Simulation summary

Crystal	Symmetry	Case	Method	Remark	Result
Mn₅Fe	Cmmm	-	PBEsol+SOC	doubtful: the run may have ended in a false, metastable or unconverged electronic or spin state	electronic DOS in a window of about ±0.2 eV centered on the Fermi energy 1.592 states/eV per atom; highest spin moment of any atom 0.150 Bohr magnetons
InGa2AlO6	R-3	+0.75% biaxial strain in the (0001) plane	r²SCAN	-	strain component in the direction normal to (0001) -0.421 %
Cd₃HgZn₂Se₆	P3m1	-	r²SCAN	-	mean atomic volume 26.8 Å^3/atom
Y2AuPd	Fm-3m	on the lattice of Y2RhPd	WC	-	electronic DOS in a window of about ±0.2 eV centered on the Fermi energy 0.711 states/eV per atom; average vF 5.204 10⁵ m/s